[HSE06] triclinic Ti2Al5 in P-1, neutral nitrogen in an interstitial position (N_i), Al-rich environment, 28 atoms per supercell (remark: doubtful: it includes the strain energy of another functional's geometry): formation energy = -1.54 eV
[rVV10] tetragonal Cu2MoTe4 in I-4, neutral antisite molybdenum on the copper sublattice (Mo_Cu), 35-atom supercell, referenced to the pure elements: formation energy = 1.22 eV
[r²SCAN+SOC] orthorhombic Cu2HgGeSe2Te2 in Fmm2, neutral missing germanium atom (v_Ge), 32-atom supercell, referenced to the pure elements (remark: doubtful: it includes the strain energy of another functional's geometry): formation energy = 1.64 eV
[PET-OMat-S (machine-learned potential)] tetragonal BaAg2GaGe in P4/nmm, neutral missing barium atom (v_Ba), 30-atom supercell, referenced to the pure elements: formation energy = 2.98 eV
[PET-OMAD-S+D3(BJ) (machine-learned potential)] tetragonal TiTe in I4_1md, neutral missing titanium atom (v_Ti), Te-rich environment, 36 atoms per supercell: formation energy = -0.23 eV
[MACE-MPA-0 (machine-learned potential)] orthorhombic ordered MgS0.25Te0.75 in Pmm2, neutral missing tellurium atom (v_Te) (site 1 of 2), 32-atom supercell, referenced to the pure elements: formation energy = 3.70 eV
[r2SCAN] InSbSeTe2, neutral missing tellurium atom (v_Te) (next to 3 In) in a sheet, 35-atom supercell, referenced to the pure elements (remark: doubtful: the k-mesh, or the interpolation on it, may be too coarse): formation energy = 1.29 eV
[r2SCAN] ZnCd3Se4 in P-43m, neutral Cd-on-Zn antisite, 32-atom cell, from the pure elements: formation energy = 0.16 eV
[r2SCAN] tetragonal HfRh2Ga in I4/mmm, neutral missing hafnium atom (v_Hf), 32-atom supercell, referenced to the pure elements: formation energy = 3.68 eV
[r²SCAN+SOC] PdPt3Ge2 in Pmc21, neutral Pt vacancy (site 1 of 3), 24-atom cell, from the pure elements (remark: doubtful: it includes the strain energy of another functional's geometry): formation energy = 0.67 eV
[r2SCAN] monoclinic Ge6TeSe5 in Cm, neutral helium in an interstitial position (He_i), 36-atom supercell, referenced to the pure elements: formation energy = 1.04 eV
[r2SCAN] Nb2Mo3Si10 in Fmmm, neutral Si-on-Mo antisite (site 1 of 2), 45-atom cell, from the pure elements: formation energy = 4.31 eV
[r2SCAN] Ag3SbF12 in P-1, neutral F vacancy (site 4 of 6), 32-atom cell, from the pure elements: formation energy = 1.76 eV
[HSE06] tetragonal Rh8Pd in I4/mmm, neutral boron in an interstitial position (B_i), Rh-rich environment, 27 atoms per supercell (remark: doubtful: it includes the strain energy of another functional's geometry): formation energy = -0.60 eV
[PBEsol] rhombohedral Pt2CuZn in R-3m, neutral missing zinc atom (v_Zn), 36-atom supercell, referenced to the pure elements (remark: doubtful: it relaxed to a cell whose proportions differ from the given one's by over 8%): formation energy = 1.06 eV
[PBEsol] rhombohedral Zr3TaC2N2 in R-3m, neutral missing carbon atom (v_C), 32-atom supercell, referenced to the pure elements: formation energy = 1.15 eV
[LDA] trigonal In4Ga2Se5S in P3m1, neutral antisite gallium on the indium sublattice (Ga_In) (site 1 of 4), 36-atom supercell, referenced to the pure elements (remark: doubtful: it includes the strain energy of another functional's geometry): formation energy = -0.09 eV
[rVV10] tetragonal ZrAuAl2 in P4/mmm, neutral missing aluminum atom (v_Al), 32-atom supercell, referenced to the pure elements (remark: doubtful: it includes the strain energy of another functional's geometry): formation energy = 1.74 eV
[HSE06] tetragonal AgCu2VSe4 in P-42m, neutral antisite silver on the copper sublattice (Ag_Cu), 32-atom supercell, referenced to the pure elements (remark: doubtful: it includes the strain energy of another functional's geometry): formation energy = 0.77 eV
[PET-MAD-S 1.6 (machine-learned potential)] monoclinic Sc8AgGa2 in C2/m, neutral missing scandium atom (v_Sc) (13-fold site), 33-atom supercell, referenced to the pure elements (remark: doubtful: a label or description may not fit the structure that was computed): formation energy = 0.82 eV
[r²SCAN+rVV10] trigonal ZrRhAs in P31m, neutral missing arsenic atom (v_As) (next to 3 Rh and 6 Zr), 27-atom supercell, referenced to the pure elements (remark: doubtful: it includes the strain energy of another functional's geometry): formation energy = 4.20 eV
[HSE06] MnPd2Ga in P4/mmm, neutral Ga vacancy, 32-atom cell, from the pure elements (remark: doubtful: it includes the strain energy of another functional's geometry): formation energy = 1.20 eV
[PET-OMat-S (machine-learned potential)] Nb5WC2N4 in Imm2, neutral N vacancy (next to 6 Nb), 24-atom cell, from the pure elements: formation energy = 3.78 eV
[rVV10] triclinic MoTlOI4 in P1, neutral antisite iodine on the thallium sublattice (I_Tl), 28-atom supercell, referenced to the pure elements (remark: not the ground state): formation energy = 1.39 eV
[optPBE-vdW] Mg3Sc4Cu in P4/mmm, neutral Mg vacancy (12-fold site), 32-atom cell, from the pure elements (remark: doubtful: it includes the strain energy of another functional's geometry): formation energy = 1.73 eV
[rMS-RPBEl] Y2NiAl8 in P4/mmm, neutral Al vacancy (site 2 of 3), 33-atom cell, from the pure elements (remark: doubtful: it includes the strain energy of another functional's geometry): formation energy = 1.53 eV
[LDA] Zr3Pd4Sb4 in P1, neutral Pd vacancy (site 3 of 4), 33-atom cell, from the pure elements (remark: doubtful: it includes the strain energy of another functional's geometry): formation energy = 1.52 eV
[PET-OMat-S (machine-learned potential)] cubic Nb6FeRh in Pm-3, neutral missing iron atom (v_Fe), 32-atom supercell, referenced to the pure elements: formation energy = 2.63 eV
[TM] tetragonal HfNbAu in P4/nmm, neutral missing niobium atom (v_Nb), 24-atom supercell, referenced to the pure elements (remark: doubtful: it includes the strain energy of another functional's geometry): formation energy = 3.20 eV
[r2SCAN] In3Ga2P4Sb in P1, neutral Ga interstitial, 40-atom cell, from the pure elements (remark: doubtful): formation energy = 2.76 eV
[r²SCAN+rVV10] monoclinic Ga3B3NAs5 in P2, neutral interstitial nitrogen (N_i), 24-atom supercell, referenced to the pure elements (remark: doubtful): formation energy = 0.36 eV
[PBEsol+D3(BJ)] Bi2Sb2Se3Te3 in C2/m, neutral Bi-on-Se antisite (6-fold site), 30-atom cell, from the pure elements (remark: doubtful: it includes the strain energy of another functional's geometry): formation energy = 1.41 eV